r2SCAN meta-GGA gives Ti₂IrGe₂ (titanium iridium germanide) in P4/mnc, #128 a volume of 15.3 Å³/atom.